HSE06 gives a near-interface V_O–Cl defect in the m-HfO2(001)/a-SiO2 stack (0.2 Å from interface 1 in m-HfO2) (remark: one site in one model; a metastable level; the defect moves or rebonds away from this site; includes a wider rearrangement of the stack; its depth differs with its charge; this method missed its lab check) a CTL (+1/0) relative to the m-HfO2 VBM of 4.81 eV and a CTL (0/-1) relative to the m-HfO2 VBM of 3.96 eV.